Computed values

| compound | system | method | remark | result |
|---|---|---|---|---|
| Cu2O(100) with 5.6 bridging OH per nm² (a model of copper's native oxide) | reaction O-H* + MoCl5 → O-MoCl4* + HCl, 1.43 nm² cell | HSE06-D3(BJ)//r²SCAN+rVV10 | not checked against measurements; its electronic state is in doubt | reaction energy with the products still adsorbed, referenced to the separated reactants -2.67 eV; ΔE, separated reactants → separated products -2.23 eV; desorption energy of the gaseous by-product 0.43 eV |
| O vacancy in a TaC(001)/monoclinic HfO2(001)/TaC(001) stack | interface 1, m-HfO2 side, 6.3 Å from the electrode's surface plane, site bonded to 3 Hf, 7.5×10¹³ /cm² | HSE06 hybrid DFT | one site in one model | charge state adopted at the electrode's Fermi energy 0.00 e; number of electrons the electrode gains from the defect, from Bader analysis 0.00; minimum Hf–Hf separation across the vacancy 3.32 Å |
| AsH3 adsorbed on bare Ir(111) | coverage 0.98 per nm², reacted: split into As (on Ir) and 3 × H (on Ir), 3 As-H bonds opened | rev-vdW-DF2 | the same calculation in r2SCAN+rVV10 missed its lab check; other products may be lower | E_ads for reactive adsorption from the gas phase (negative if exothermic) -3.66 eV |
| a free-standing (111) film of 5 cation layers cut from monoclinic (P21/c) Hf0.5Zr0.5O2 | Hf and Zr in alternate planes, with 1 NH3 taken up on each face per 49 Å² cell | r²SCAN+rVV10 | the same calculation in HSE06 missed its lab check; sensitive to the arrangement of H; the k-mesh can miss a band edge | bulk-referenced ionization potential (average of the two surfaces) 6.09 eV |